| Formula | Space group | System | Theory | Remark | Result |
|---|---|---|---|---|---|
| bilayer of MoSiGeN4 (N-Si-N-Mo-N-Ge-N from the bottom) on WSi2N4 sliding from AbBcBbA BaAcAaB to AbBcBbA CbBaBbC stacking | - | stacking order: bottom → top, anions: uppercase, in-plane lattices: strained to match | r2SCAN+rVV10 | not checked against measurements | interlayer binding energy (in AbBcBbA BaAcAaB stacking) 29.87 meV/Å²; sliding barrier (out of AbBcBbA BaAcAaB stacking) 45.02 meV per unit cell; sliding barrier per area (out of AbBcBbA BaAcAaB stacking) 6.108 meV/Å²; sliding barrier (out of AbBcBbA CbBaBbC stacking) 0.60 meV per unit cell; peak interlayer shear stress (out of AbBcBbA BaAcAaB stacking) 1276 MPa |
| GaN (wurtzite), Ca content 16.7% and Zr content 16.7% of cation sites | - | (0001) film, +2% epitaxial strain, one Ga<sub>32</sub>Ca<sub>8</sub>Zr<sub>8</sub>N<sub>48</sub> SQS supercell | GGA-PBEsol | not checked against measurements | longitudinal wave velocity along the c axis at constant electric displacement 6.21 km/s |
| crystalline InGaZnO<sub>4</sub> (R3m) at a substitutional Sr doping level of 1.4×10²¹/cm³ (Zn-site fraction 11.1%) | - | crystalline, separate Ga and Zn layers, periodic dopants (q = 0), undoped r2SCAN cell, w/o SOC | TASK on r2SCAN geometries | not checked against measurements | zone-folding-corrected conduction-band group velocity relative to the undoped band's, at the Fermi level that one electron per dopant would give 1; spectral weight retained by the unfolded CB at the energy that one electron per dopant would fill it to 95 %; Sr contribution to the conduction band at the energy reached by filling it with one electron per dopant 0.3 %; projected weight of the undoped conduction band on the atom to be replaced, at the level one electron per dopant would reach 0.8 % |
| monoclinic ZrO<sub>2</sub> | P2<sub>1</sub>/c | Os<sub>Zr</sub>, charge +2, spin 1, about C1 symmetry, nucleus: O with 1 Os at 1.93 Å and 2 Zr at 2.19 to 2.21 Å, 1.93 Å from the atom with the most spin | HSE | - | ¹⁷O HFC principal value A<sub>ii</sub> (lowest in magnitude) -1.69 MHz; ¹⁷O principal hyperfine coupling constant (middle by magnitude) 9.76 MHz; ¹⁷O principal hyperfine coupling constant (largest in magnitude) -27.8 MHz; A<sub>iso</sub>^core(¹⁷O) 11.4 MHz |
| amorphous oxide of In and Ga in the atomic ratio 2:1 | - | O atom (bonded to 3 In and 1 Ga; 2.70 Å from the defect) at interstitial H (charge +1; as a hydroxyl; nearest metals In at 2.5 Å, In at 2.5 Å, In at 2.6 Å, In at 2.9 Å and Ga at 3.0 Å) | LAK on r2SCAN geometries | such values missed their lab check; a learned potential made the glass; the sign means little, as η is near 1 | C_Q (e²qQ/h) of ¹⁷O -2.28 MHz |
| β-Si3N4(0001) with 6.0 NH2 and 6.0 NH per nm² | - | band of the N-H stretch of NH bonded to Hf and N (one mode per cell) at the reacting site after the step N-HfCl3* + N2H4 → N-HfCl2(NHNH2)* + HCl (earlier: HfCl4 binds at N-H and loses Cl as HCl), 1.5 nm² cell | r2SCAN+rVV10 | such values missed their lab check in r2SCAN+rVV10; the product may have lower forms | harmonic frequency ω 3465 1/cm; Morse estimate of the anharmonic vibrational wave number 3297 1/cm; harmonic frequency of the deuterated isotopologue (D replacing H) 2538 1/cm |
| (2×1)-reconstructed Ge(100) carrying one H on every dimer atom | - | etch step (*Ge)2(*GeH)GeCl + Cl(g) → (*Ge)2GeCl2 + *GeH• (Cl• breaking the Ge-Ge dimer bond), 1.28 nm^2 surface supercell | RPBE//r2SCAN+rVV10 | r2SCAN+rVV10 missed its lab check on barriers; a barrierless path may exist; a lower path may exist; its electronic state is in doubt; semilocal DFT tends to lower or remove radicals' barriers; the etchant has already bound at the start; the saddle may be that of another motion; without the halogen atom's spin-orbit coupling | ΔE<sub>TS</sub> (relative to the separated reactants) -1.14 eV |
| bare Ru(0001) surface | - | band of the Si-F stretch of F bonded to Ru and Si (mixed with the Si-F stretch of F bonded to Si; one mode per cell) at the reacting site before the step F* + SiF3* → SiF4 (earlier: SiF4 dissociates at its bond to F), supercell cross-section 1.0 nm² | rev-vdW-DF2 | such values missed their lab check in r2SCAN+rVV10 | harmonic frequency ω 689 1/cm |